Computed values

Co2IrRuSi8 (Cmmm) by LAK (remark: doubtful: it includes the strain energy of another functional's geometry) => formation energy referenced to the Cmmm phases of RuCo3Si8 and RuIr3Si8 -12.01 meV atom⁻¹